compound  symmetry  theory  result
ZnCu2  Fd-3m, no. 227  PBEsol  N(E) within ~0.2 eV of E_F 0.379 states/eV per atom
MnAlSi  I4/mmm, no. 139  PBEsol  N(E) within ~0.2 eV of E_F 0.802 states/eV per atom; stiffness matrix element C11 254.1 GPa; stiffness matrix element C12 98.15 GPa; stiffness matrix element C13 92.77 GPa; stiffness matrix element C33 237.2 GPa; stiffness matrix element C44 -15.05 GPa
LaCuAuGe2  I-4m2, no. 119  WC  N(E) within ~0.2 eV of E_F 0.268 states/eV per atom
Z phase (NbCrN)  -  WC  N(E) within ~0.2 eV of E_F 0.379 states/eV per atom